| formula | space group | theory | magnetization M [μB per atom] |
|---|---|---|---|
| Cd2Cs4I3Br5 | No. 1 | r2SCAN+rVV10 | 0.00 |
| BaSbO3 | No. 12 | r²SCAN | 0.00 |
| SrGe2O5 | No. 55 | HSE06 | 0.00 |
| CdB2O4 | No. 15 | r2SCAN+rVV10 | 0.00 |
| AuMnTe2 | No. 122 | r²SCAN | 1.00 |
| TiTe3 | No. 63 | rev-vdW-DF2 | 0.00 |
| LaCd3Bi3 | P63/mmc | r²SCAN | 0.00 |
| PtScAs | No. 186 | r²SCAN | 0.00 |